{"formula": "monoclinic Sn₃Te₂S", "sg": "#15", "xc": "r²SCAN+rVV10", "band center ε_5p − EF of occupied Te states [eV]": -3.39, "n(S 3p) per atom summed over filled states": 4.6, "band center ε_3p − EF of occupied S states [eV]": -3.62}
{"formula": "triclinic Li₃AlB₂O₆", "sg": "#2", "xc": "r²SCAN", "effective mass of holes at 3° to the bc-plane normal [m0]": 3.9, "mh* (3° from b*) [m0]": 19}
{"formula": "hexagonal Ni₁₂Ti₂P₇", "sg": "#174", "xc": "r²SCAN", "spectral reflectance R(λ) at 450 nm [%]": 48, "spectral reflectance R(λ) at 550 nm [%]": 47, "spectral reflectance R(λ) at 633 nm [%]": 50, "spectral reflectance R(λ) at 650 nm [%]": 50}
{"formula": "krausite (KFe(SO₄)₂·H₂O)", "xc": "r²SCAN+U", "n(K 3p) per atom summed over filled states": 6.0, "centre of gravity of the occupied K 3p states with respect to the top of the valence band [eV]": -10.70, "n(Fe 3d) per atom summed over filled states": 5.6, "centre of gravity of the occupied Fe 3d states with respect to the top of the valence band [eV]": -5.95, "n(H 1s) per atom summed over filled states": 0.3, "centre of gravity of the occupied H 1s states with respect to the top of the valence band [eV]": -7.29}
{"formula": "monoclinic BiAgCaS₃", "sg": "#11", "xc": "r²SCAN", "conduction-band density-of-states effective mass [m0]": 0.84, "effective DOS Nc (T = 300 K) [cm^-3]": 1.9e+19, "energy distance from the lowest conduction band to the next [eV]": 0.35, "effective mass of a hole (m*h) [m0]": 1.4, "DOS effective mass m*_DOS (holes) [m0]": 3.6, "effective density of states for holes at room temperature [cm^-3]": 1.7e+20}
{"formula": "rhombohedral Ag₂TlAsCl₆", "sg": "#146", "xc": "r²SCAN+rVV10", "cell volume per atom [Å^3/atom]": 25.8}
{"formula": "tetragonal Al₂Pd₂NiFeTi₂", "sg": "#115", "xc": "r²SCAN", "n(Pd 4d) per atom summed over filled states": 9.2, "band center ε_4d − EF of occupied Pd states [eV]": -4.39, "n(Al 3p) per atom summed over filled states": 2.6, "band center ε_3p − EF of occupied Al states [eV]": -3.40}
{"formula": "trigonal SnLiCsBr₆", "sg": "#149", "xc": "r²SCAN+rVV10", "electron eff. mass (ab plane) [m0]": 1.3, "c-axis electron effective mass [m0]": 1.2}
{"formula": "orthorhombic SnBi₂Se₄", "sg": "#63", "xc": "r²SCAN+rVV10", "formation energy per atom [eV atom⁻¹]": -0.41}
{"formula": "triclinic Al₂ZnTeSe₃", "sg": "#1", "xc": "HSE06", "calculated min. direct gap [eV]": 2.84, "calculated band gap in the presence of spin-orbit coupling [eV]": 2.71, "calculated lowest direct energy gap with spin–orbit effects [eV]": 2.71}
{"formula": "tetragonal BiSn₃Rh₄Ba₂", "sg": "#115", "xc": "r²SCAN", "cell volume per atom [Å^3/atom]": 23.8}
{"formula": "cubic In₂RuCoLa₆", "sg": "#225", "xc": "r²SCAN", "elastic modulus c11 [GPa]": 70.6, "elastic modulus c12 [GPa]": 36.4, "elastic modulus c44 [GPa]": 20.7}
{"formula": "rhombohedral Fe₆MgGe₄", "sg": "#166", "xc": "r²SCAN", "intraband plasma frequency [eV]": 1.93, "Fermi velocity vF (rms) [×10⁵ m/s]": 2.38, "ρλ [×10⁻¹⁶ Ω m²]": 37.1, "ωp,min [eV]": 1.11, "maximum plasma frequency [eV]": 2.23, "ρ0λ along the best axis [×10⁻¹⁶ Ω m²]": 30.1}
{"formula": "tetragonal Rh₃Ti₂", "sg": "#139", "xc": "r²SCAN", "average interband ε₂ between 800 and 2500 nm": 34}
{"formula": "orthorhombic TaTiB₂", "sg": "#38", "xc": "r²SCAN", "formation energy per atom [eV atom⁻¹]": -0.91}
{"formula": "trigonal PbKAsF₆", "sg": "#143", "xc": "r²SCAN shifted to the HSE06 gap with spin–orbit coupling", "n∞": 1.67, "ion-clamped dielectric constant": 2.79, "real refractive index (589 nm)": 1.69, "birefringence Δn at long wavelengths": 0.039, "optical anisotropy Δn (589 nm)": 0.043, "V-number": 41}